DFT results

With r²SCAN, we obtain for TcGd$_6$O$_{12}$ (R$\bar{3}$, no. 148) a saturation magnetization of 0.044 T. Calculations on Ga$_3$La$_{10}$Ge$_3$ (P$\bar{6}$2m, no. 189) with r²SCAN yield a saturation magnetization of 0.017 T and a P(E$_F$) of 4 %. Calculations on CsCd(CO3)2 (C2/c) with r²SCAN yield a saturation magnetization of 0.076 T and a P(E$_F$) of -100 %. Calculations on Ni$_2$Ag$_2$F$_7$ (Fd$\bar{3}$m, no. 227) with r2SCAN+U yield a saturation magnetization of 0.26 T and a P(E$_F$) of -99 %. Calculations on Ca$_2$SrF$_7$ (Cm, no. 8) with r²SCAN yield a saturation magnetization of 0.087 T. With r²SCAN, we obtain for PtNi$_4$ (I4/m, no. 87) a saturation magnetization of 0.70 T and a P(E$_F$) of -74 %. Calculations on VNb$_3$Te$_6$ (P6$_3$22, no. 182) with r2SCAN+rVV10 yield a saturation magnetization of 0.098 T and a P(E$_F$) of 63 %. With r²SCAN, we obtain for CoCaC$_2$ (Cc, no. 9) a saturation magnetization of 0.23 T and a P(E$_F$) of -98 %. With r2SCAN+U, we obtain for Fe$_3$Pb$_8$F$_{24}$ (P$\bar{1}$, no. 2) a saturation magnetization of 0.14 T. Calculations on Fe$_5$V$_3$B$_2$ (P4/mbm, no. 127) with r²SCAN yield a saturation magnetization of 0.13 T and a P(E$_F$) of 4 %. Calculations on NiRh2Pt (P4/mmm) with r²SCAN yield a saturation magnetization of 0.49 T and a P(E$_F$) of -37 %. Calculations on AuMnK$_2$S$_4$ (Fddd, no. 70) with r2SCAN+rVV10 yield a saturation magnetization of 0.12 T and a P(E$_F$) of 43 %. Calculations on EuK$_4$Ge$_2$Se$_6$ (C2, no. 5) with r2SCAN+rVV10 yield a saturation magnetization of 0.21 T. Calculations on Zn$_6$CuTi (P4/mmm, no. 123) with r²SCAN yield a saturation magnetization of 0.032 T and a P(E$_F$) of -3 %. Calculations on CoBr$_2$·4H$_2$O (P2$_1$/c, no. 14) with r2SCAN+U+rVV10 yield a saturation magnetization of 0.21 T. With r²SCAN, we obtain for PuPtBa$_2$O$_6$ (C2/m, no. 12) a saturation magnetization of 0.14 T. Calculations on Ru$_3$NiGd$_2$ (R$\bar{3}$m, no. 166) with r²SCAN yield a saturation magnetization of 1.53 T and a P(E$_F$) of -17 %. With r²SCAN, we obtain for Cu$_{12}$Sb$_4$S$_{13}$ (I$\bar{4}$3m, no. 217) a saturation magnetization of 0.042 T and a P(E$_F$) of -65 %. With r²SCAN, we obtain for Ti$_3$Ge (Pm$\bar{3}$n, no. 223) a saturation magnetization of 0.30 T and a P(E$_F$) of 44 %. Calculations on Fr2KCdF6 (Fm-3m) with r²SCAN yield a saturation magnetization of 0.057 T and a P(E$_F$) of -100 %. With r²SCAN, we obtain for Ba2Rh3IrO12 (R3m) a saturation magnetization of 0.17 T and a P(E$_F$) of -54 %. Calculations on CrKCs$_2$F$_6$ (Fm$\bar{3}$m, no. 225) with r2SCAN+U yield a saturation magnetization of 0.19 T. Calculations on UFeGa (P-62m) with r²SCAN yield a saturation magnetization of 0.14 T and a P(E$_F$) of 46 %. Calculations on MnCd$_2$TlBr$_8$ (P$\bar{1}$, no. 2) with r2SCAN+U+rVV10 yield a saturation magnetization of 0.13 T.